Calculated properties

## dangling bond on an As atom back-bonded to one As, one Ga and one In, near the interface between Al$_{2}$O$_{3}$ and In$_{0.5}$Ga$_{0.5}$As(001) terminated by As, in the In$_{0.5}$Ga$_{0.5}$As, 0.9 Å away from interface 1 with Al$_{2}$O$_{3}$, top (001) face, arsenic termination
TASK results
remark: one site in one model; shallow levels aren't counted; the carrier is trapped on other atoms nearby
stable charge state at the VBM of In$_{0.5}$Ga$_{0.5}$As: 0.00 e
stable charge state at the CBM of In$_{0.5}$Ga$_{0.5}$As: -1 e